At the GGA-PBEsol level, Ru3MnSc2Si4 (space group C222) (remark: doubtful: it relaxed to a cell whose proportions differ from the given one's by over 8%) shows an energy of mixing from ScMn2Si2 and ScRu2Si2 in the I4/mmm structure of 31.49 meV/atom, a Poisson's ratio (Hill average) of 0.328, a longitudinal speed of sound in a polycrystal of 6.413 km/s, a transverse speed of sound in a polycrystal of 3.241 km/s and an elastic Debye temperature of 436.4 K.